At the DFT (r2SCAN) level, SrRuB in #129 shows a resistivity at 300 K with current parallel to a of 13 uOhm cm and a ρ$_c$(300 K) of 160 uOhm cm.
At the PBEsol+SOC level, Ta2Te in P4/nmm shows a resistivity at 300 K with current parallel to a of 96 uOhm cm and a ρ$_c$(300 K) of 240 uOhm cm.
At the PBEsol+SOC level, TiSb2 in I4/mcm shows a resistivity at 300 K with current parallel to a of 54 uOhm cm and a ρ$_c$(300 K) of 41 uOhm cm.
At the DFT (r2SCAN) level, Ti$_4$C$_3$O in #166 shows a resistivity at 300 K with current parallel to a of 30 uOhm cm and a ρ$_c$(300 K) of 83 uOhm cm.
At the DFT (r2SCAN) level, PdBi in #194 shows a resistivity at 300 K with current parallel to a of 10 uOhm cm and a ρ$_c$(300 K) of 13 uOhm cm.
At the PBEsol+SOC level, TaGa3 in I4/mmm shows a resistivity at 300 K with current parallel to a of 34 uOhm cm and a ρ$_c$(300 K) of 50 uOhm cm.
According to DFT (r2SCAN), Ti$_2$MnPt in #123 has a resistivity at 300 K with current parallel to a of 22 uOhm cm and a ρ$_c$(300 K) of 38 uOhm cm.
At the DFT (PBEsol) level, Fe3Co4 in I4/mmm shows a resistivity at 300 K with current parallel to a of 2.4 uOhm cm and a ρ$_c$(300 K) of 2.3 uOhm cm.
According to DFT (r2SCAN), C11b Hf$_2$Cu has a resistivity at 300 K with current parallel to a of 28 uOhm cm and a ρ$_c$(300 K) of 39 uOhm cm.
According to DFT (r2SCAN), Th$_2$Tl in #140 has a resistivity at 300 K with current parallel to a of 55 uOhm cm and a ρ$_c$(300 K) of 33 uOhm cm.
At the DFT (r2SCAN) level, V5SiB2 in I4/mcm shows a resistivity at 300 K with current parallel to a of 24 uOhm cm and a ρ$_c$(300 K) of 20 uOhm cm.
According to DFT (r2SCAN), D022 TaAl$_3$ has a resistivity at 300 K with current parallel to a of 24 uOhm cm and a ρ$_c$(300 K) of 26 uOhm cm. As measured, it has a resistivity of 141.9 μΩ cm.
At the DFT (r2SCAN) level, Nb8Ge in Fmmm shows a resistivity at 300 K with current parallel to a of 62 uOhm cm, an electrical resistivity along the b axis at 300 K of 70 uOhm cm and a ρ$_c$(300 K) of 120 uOhm cm.
According to DFT (r2SCAN), NdZn5 in P6/mmm has a resistivity at 300 K with current parallel to a of 32 uOhm cm and a ρ$_c$(300 K) of 20 uOhm cm.
At the DFT (r2SCAN) level, CaMgAg in #62 shows a resistivity at 300 K with current parallel to a of 12 uOhm cm, an electrical resistivity along the b axis at 300 K of 10 uOhm cm and a ρ$_c$(300 K) of 15 uOhm cm.
According to DFT (r2SCAN), LaPdGa in #62 has a resistivity at 300 K with current parallel to a of 78 uOhm cm, an electrical resistivity along the b axis at 300 K of 68 uOhm cm and a ρ$_c$(300 K) of 97 uOhm cm.